{"compound": "AlB3PAs3", "space_group": "Pm", "system": "neutral As vacancy (site 2 of 3), 32-atom cell", "method": "TPSS", "density of states N(E) averaged over approximately E_F ± 0.4 eV [states/eV per atom]": 0.117}